Calculated properties

r2SCAN gives CuMn6AsTe5 (space group Amm2) a density of 6.27 g/cm^3 and a cohesive energy Ec of 3.30 eV/atom.

PBE0 gives orthorhombic ScClO8S (space group Fmm2) a computed bandgap energy of 6.45 eV.

r2SCAN+rVV10 predicts that orthorhombic LuOI (space group Pnma) has a bulk modulus B0 of 44 GPa.

r2SCAN gives rhombohedral Rh9WV2 (space group R-3m) a Young's modulus E of 388 GPa.